Simulation summary

At the LAK on r²SCAN geometries level, an O atom (bonded to 2 In and 1 Ga at 1.99 to 2.09 Å) in amorphous indium gallium zinc oxide with an atomic ratio of In:Ga:Zn = 4:1:1 (pristine structure from quench run 5) (remark: such values missed their lab check; a learned potential made the glass) shows a nuclear quadrupole coupling constant C_Q of ¹⁷O of 5.75 MHz.
At the r2SCAN level, an O atom (neighbours Zn at 1.84 Å (which has 4 O), Zn at 1.84 Å (4 O), In at 2.11 Å (4 O); H at 2.26 Å; 2.26 Å from the defect) at an O vacancy with one H 4.1 Å away (charge -1; as H on metal; the missing O was bonded to 1 In and 3 Zn; the metals nearest to the vacant site are In at 1.4 Å, Zn at 1.8 Å, Zn at 2.1 Å, Zn at 2.7 Å and Zn at 3.3 Å) in amorphous InZnO_x (In/Zn = 1/3) (remark: such values missed their lab check; a learned potential made the glass; it may ionize in a larger cell; metals trap two of the electrons, and in HSE06 such forms are almost never as stable as charge +1) shows a nuclear quadrupole coupling constant C_Q of ¹⁷O of 5.91 MHz and an asymmetry η$_Q$ of the quadrupole coupling tensor of 0.24.
At the r2SCAN level, an O atom (bonded to 4 In; to 4 In and 1 Ga without the defect; 2.68 Å from the defect) at an O vacancy holding two H (charge +2; as one H on metal and a hydroxyl; the missing O was bonded to 1 In and 2 Ga; nearest metals Ga at 2.0 Å, Ga at 2.1 Å, In at 2.4 Å, In at 3.0 Å and Ga at 3.7 Å) in amorphous InGaO_x (In/Ga = 2/1) (remark: such values missed their lab check; a learned potential made the glass; the sign means little, as η is near 1) shows a nuclear quadrupole coupling constant C_Q of ¹⁷O of -1.28 MHz and an asymmetry η$_Q$ of the quadrupole coupling tensor of 0.93.
According to r²SCAN with semicore states, an O atom (bonded to 5 In at 2.12 to 2.62 Å) in amorphous InZnO_x (In/Zn = 5/1) (pristine structure from quench run 4) (remark: such values missed their lab check; a learned potential made the glass) has a nuclear quadrupole coupling constant C_Q of ¹⁷O of 3.72 MHz.
At the HSE06 on r²SCAN geometries level, an O atom (bonded to 3 In and 1 Zn; 3.49 Å from the defect) at an O vacancy holding two H (charge +2; as one H on metal and a hydroxyl; the missing O was bonded to 4 In; nearest metals In at 2.2 Å, In at 2.2 Å, In at 2.5 Å, Zn at 3.0 Å and In at 3.1 Å) in amorphous indium gallium zinc oxide with an atomic ratio of In:Ga:Zn = 2:1:3 (remark: such values missed their lab check; a learned potential made the glass; includes a lasting rearrangement of the glass) shows a nuclear quadrupole coupling constant C_Q of ¹⁷O of 2.60 MHz.
At the LAK on r²SCAN geometries level, an O atom (bonded to 3 In and 1 Ga at 1.89 to 2.62 Å) in amorphous In-Ga-Zn oxide (In:Ga:Zn = 2:1:1) (defect-free, quenched sample 8) (remark: such values missed their lab check; a learned potential made the glass; the sign means little, as η is near 1) shows a nuclear quadrupole coupling constant C_Q of ¹⁷O of -3.72 MHz.
According to r²SCAN with semicore states, an O atom (bonded to 1 Ga and 3 Zn at 1.85 to 2.08 Å) in amorphous GaZnO_x (Ga/Zn = 1/1) (pristine structure from quench run 8) (remark: such values missed their lab check; a learned potential made the glass) has a nuclear quadrupole coupling constant C_Q of ¹⁷O of -3.25 MHz.
According to r2SCAN, an O atom (bonded to 3 In; to 4 In without the defect; 3.99 Å from the defect) at interstitial H (charge -1; as a hydroxyl; nearest metals In at 2.5 Å, In at 2.5 Å, In at 2.6 Å, In at 2.8 Å and In at 3.2 Å) in amorphous In-Ga oxide (In:Ga = 3:1) (remark: such values missed their lab check; a learned potential made the glass; metals trap two of the electrons, and in HSE06 such forms are almost never as stable as charge +1; includes a lasting rearrangement of the glass) has a nuclear quadrupole coupling constant C_Q of ¹⁷O of -2.07 MHz and an asymmetry η$_Q$ of the quadrupole coupling tensor of 0.64.